Simulation summary

SnGe7Pb4 (Cm) was studied in HSE06, where its calculated band gap Eg equals 0.00 eV.

Within PBEsol, Cl2CsIn (Cmcm) (using the CsNaCl2 cell parameters) is found to have a calculated band gap Eg of 1.02 eV.

ordered Hf0.25Ti0.75S2 (P-4m2) (using the HfZr3S8 cell parameters) was studied in PBE0, where its calculated band gap Eg equals 1.63 eV.

Within PBE, ordered SnSSe0.5Te0.5 (P3m1) (using the Mo2S2SeTe cell parameters) is found to have a calculated band gap Eg of 0.00 eV.

Li2NbOsS6 (R-3) (at 4 GPa) was studied in PBEsol, where its calculated band gap Eg equals 0.00 eV.

Co2NiRu (P4/mmm) (under 6 GPa pressure) was studied in PBE, where its calculated band gap Eg equals 0.00 eV.

A nanosheet of elemental phosphorus was studied in LDA, where its calculated band gap Eg equals 0.56 eV.

Within HSE06, AgCuO (Cmme) (+2.4% uniaxial strain along [001]) (remark: doubtful: the step to a band edge, which was taken from another method's bands, may not hold here) is found to have a calculated band gap Eg of 1.50 eV.